Calculated properties

A-type La2O3, Ge-vacancy pair (Ge_La–v_O), charge state +1, at the O site coordinated by 4 La at 2.37–2.45 Å | r²SCAN | atoms-in-molecules (AIM) charge of one oxygen atom 2.2 Å from the defect's center -1.38 e | avg. Bader charge (2 O sites, 2.7 Å from defect center) -1.36 e | atoms-in-molecules (AIM) charge of one lanthanum atom 3.0 Å from the defect's center 2.08 e | avg. Bader charge (2 La sites, 3.1 Å from defect center) 2.07 e | avg. Bader charge (2 O sites, 3.2 Å from defect center) -1.41 e | avg. Bader charge (2 O sites, 3.3 Å from defect center) -1.38 e
hydroxylated monoclinic HfO2(-111), with 2.3 terminal OH and 2.3 bridging OH per nm², surface O atom (bonded to H and Hf, and to Cr of the adsorbate; accepting an H bond from O; 0.1 Å above the adsorbate-free surface's top heavy atom) beside the adsorbed product of the step Cr(CO)6 → Cr(CO)5* + CO, coverage 0.76 per nm² | r2SCAN on r2SCAN+rVV10 geometries (remark: the product may have lower forms) | atoms-in-molecules (AIM) charge on O in the ground state -1.30 e | Bader atomic charge q(O) in the core-hole final state, hole charge counted -0.85 e
hydroxylated α-Al2O3(0001) (15.3 bridging OH/nm²), surface O atom (bonded to H and Al, and to Nb of the adsorbate; donating 2 H bonds to O; 0.2 Å above the adsorbate-free surface's top heavy atom) beside intact adsorbed Nb(OEt)5, at a coverage of 0.73/nm² | r2SCAN on r2SCAN+rVV10 geometries | atoms-in-molecules (AIM) charge on O in the ground state -1.48 e | Bader atomic charge q(O) in the core-hole final state, hole charge counted -0.92 e
beta-Ga2O3 (C2/m), Pb on Ga's site, charge -1, on the Ga site with 6 O at 1.94 to 2.07 Å, atom: O with 2 Ga at 1.79 Å and 1 Pb at 2.28 Å, 2.3 Å from the defect | r²SCAN | QTAIM atomic charge of O in the ground state -1.30 e | change in O Bader charge relative to the perfect crystal 0.00 e
OH-terminated amorphous Ta2O5 (4.7 OH nm⁻²), O atom (in C9H21O3Ti; bonded to C and Ti; accepting an H bond from O; one of 3 alike) of the adsorbed product of the step O-H* + Ti(OiPr)4 → O-Ti(OiPr)3* + iPrOH, at a coverage of 0.79/nm² | r2SCAN on r2SCAN+rVV10 geometries (remark: one small patch, and a learned potential made the glass; the surface is metastable, as it has a lower form; the product may have lower forms) | atoms-in-molecules (AIM) charge on O in the ground state -1.12 e | Bader atomic charge q(O) in the core-hole final state, hole charge counted -0.70 e | adsorbate Bader electron gain in the core-hole state (overstates charge transfer) 0.20 | full span of initial-state O 1s XPS shifts within the set of like atoms (highest − lowest) 0.14 eV
monoclinic ZrO2, Cu dopant on a Zr site (Cu_Zr), net charge -1 e | r²SCAN (remark: the ground state's spin is unsure) | avg. Bader charge (2 O sites, 3.1 Å from defect center) -1.31 e | atoms-in-molecules (AIM) charge of one zirconium atom 3.2 Å from the defect's center 2.66 e | atoms-in-molecules (AIM) charge of one zirconium atom 3.5 Å from the defect's center 2.66 e | avg. Bader charge (3 Zr sites, 3.6 Å from defect center) 2.66 e | avg. Bader charge (2 Zr sites, 4.1 Å from defect center) 2.67 e
bare NiSi(010), in the setting Pnma, whose b is the shortest axis, O atom (bonded to C; O-C 1.14 Å; one of 3 alike) of intact adsorbed dicobalt hexacarbonyl tert-butylacetylene, coverage 0.44 per nm² | r2SCAN on r2SCAN+rVV10 geometries (remark: the thin slab distorts; the surface is metastable, as it has a lower form; partly dissociated, with a bond stretched by over 18%; a bond of the surface opens; a charge-transfer final state, so the main line may lie higher) | Bader atomic charge q(O) in the core-hole final state, hole charge counted -0.71 e | adsorbate Bader electron gain in the core-hole state (overstates charge transfer) 0.82
amorphous SiO2 between Mo(110) electrodes with 1.8 more O per nm², O atom (bonded to 1 Si at 1.66 Å and 3 Mo at 2.20 to 2.33 Å; 3.7 Å from the defect's centre; 1.7 Å into the amorphous SiO2 from the electrode's outer plane) at interstitial C (0.3 Å outside the electrode's outer plane) in a stack | r²SCAN (remark: one small model of the interface; the stack has a lower, rebuilt form) | oxygen net charge from Bader partitioning of the ground-state density -1.50 e | electron gain on the core-hole atom in bands within about 1 eV of the Fermi level -0.01